According to DFT-r2SCAN, GaAl5P5As (space group Cm) (-2% biaxial strain in the (001) plane) (remark: without LO-TO splitting) has an ω_max(Γ) of 460 cm⁻¹.